DFT results

O vacancy in the vicinity of the a-SiO₂/a-Al₂O₃ interface, 5.2 Å from interface 1 in a-Al₂O₃, coordinated by 4 Al by hybrid DFT (HSE06) (remark: one site in one model; shallow levels aren't counted; a nearby site is lower; a lower state of another sort isn't counted; includes a wider rearrangement of the stack; a lower structure may be missing) => equilibrium trap charge state with EF at Ev of a-Al₂O₃ 2 e, stable defect charge for the Fermi level at the bottom of the conduction band of amorphous Al₂O₃ -2 e